DFT results

Q: What does DFT (r2SCAN) give for ZrPt intermetallic (Pm-3m)?
A: The mean interband ε2 from 800 to 2500 nm is 29.